First-principles data

Q: What does rev-vdW-DF2 give for a stack of two identically oriented WSe2 monolayers gliding from the AbA BcB to the AbA CaC arrangement (biaxial strain of +4%, stacking sequence read from the bottom up, capital letters denote anions) (remark: not checked against measurements)?
A: The fixed lattice constant (a = (1 + ε)a_monolayer at the applied strain ε) is 3.431 Å, the Δ(V_vac,top − V_vac,bottom) is 136.5 mV, the switchable 2D polarisation (half the magnitude of the change in vertical dipole per unit area) is 0.604 pC/m, the second-order 2D elastic constant C11 of a single sheet is 92.6 N/m and the second-order 2D elastic constant C12 of a single sheet is 17.8 N/m.

Task: estimate the r2SCAN+rVV10 result for 4-layer MoS2 with AbA BcB CbC BcB stacking (anion positions in capital letters, lowest atomic plane first).
Answer: fixed lattice constant (a = a_monolayer) 3.171 Å

Q: What does LDA give for an AbA BcB CaC AbA BcB CaC homostructure of 6 MoSe2 layers (anion positions in capital letters, lowest atomic plane first) (remark: not checked against measurements)?
A: The fixed lattice constant (a = a_monolayer) is 3.244 Å, the electrostatic potential step Δφ across the slab (vacuum above minus below) is -346.9 mV and the vertical electric polarisation P_2D (upwards taken as positive) is -3.072 pC/m.

Q: What does rev-vdW-DF2 give for a stack of α-In2Se3-type In2S3 (fourfold side down), α-In2Se3-type In2S3 (fourfold side up) and α-In2Se3-type In2S3 (fourfold side up) (bottom to top) in AbBcA BaCcB CbAaC stacking (anion positions in capital letters, lowest atomic plane first) (remark: not checked against measurements)?
A: The fixed lattice constant (a = a_monolayer) is 3.891 Å.

Task: estimate the rev-vdW-DF2 result for a 5-layer stack of WS2 in AbA CaC BcB CaC AbA stacking (anion positions in capital letters, lowest atomic plane first) (remark: not checked against measurements).
Answer: fixed lattice constant (a = a_monolayer) 3.170 Å, binding energy per pair of adjacent layers 22.54 meV Å⁻², electrostatic potential step Δφ across the slab (vacuum above minus below) 0.0 mV and vertical electric polarisation P_2D (upwards taken as positive) 0.000 pC/m

Task: estimate the LDA result for a 4-layer stack of BN in Ab Ba Ab Ba stacking (sites lettered from the bottom, anions in capitals) (remark: not checked against measurements).
Answer: fixed lattice constant (a = a_monolayer) 2.489 Å, electrostatic potential step Δφ across the slab (vacuum above minus below) 0.0 mV and vertical electric polarisation P_2D (upwards taken as positive) 0.000 pC/m

Q: What does optB86b-vdW give for a sliding α-In2Se3 vdW bilayer (inner cation planes fourfold coordinated, initial stacking AcBbA BcCaB, final stacking AcBbA CaAbC) (layers pressed together at 2 GPa, registry given from bottom to top, anions as capital letters) (remark: not checked against measurements; a layer's own planes slip at some shifts, so it may keep its form only by symmetry)?
A: The fixed lattice constant (a = a_monolayer) is 4.047 Å, the Δ(V_vac,top − V_vac,bottom) is 32.9 mV and the switchable 2D polarisation (half the magnitude of the change in vertical dipole per unit area) is 0.146 pC/m.

Q: What does r2SCAN+rVV10 give for a 4-layer stack of InSe in AbbA CaaC AbbA BaaB stacking (sites lettered from the bottom, anions in capitals)?
A: The fixed lattice constant (a = a_monolayer) is 4.005 Å.

Task: estimate the r2SCAN result for a Ga2S3 monolayer in the α-In2Se3 structural family (-1% equibiaxial strain, relaxation seeded with a polar structure, top/bottom metal coordination 6/4) (remark: not checked against measurements).
Answer: lattice const. 3.572 Å, out-of-plane distance Δz between the two surface atomic planes 5.94 Å, height of the middle anion above the metals' mean 0.319 Å, vertical electric polarisation P_2D (upwards taken as positive) -14.23 pC/m, electric potential of the vacuum above relative to the vacuum below -1.607 V and mean in-plane 2D stress (positive if tensile) -1.66 N/m

Task: estimate the optB86b-vdW result for a WS2/MoS2/WS2 sandwich structure in the AbA/BcB/CbC configuration (bottom/middle/top) (registry given bottom first, anions in caps, strained to a shared lattice constant a) (remark: not checked against measurements).
Answer: lattice const. 3.166 Å, binding energy per pair of adjacent layers 25.27 meV Å⁻², electrostatic potential step Δφ across the slab (vacuum above minus below) -59.7 mV and vertical electric polarisation P_2D (upwards taken as positive) -0.529 pC/m